Calculated properties

matlockite-type neodymium oxychloride
functional: r2SCAN+rVV10
ρ_calc: 5.90 g/cm^3
decomposition energy (negative if stable): -204 meV/atom

Ba₂Mg₂Pd₃Ag₁₂ (R3̄m)
functional: r2SCAN-L
ρ_calc: 8.21 g/cm^3
DOS at EF: 0.30 per eV per atom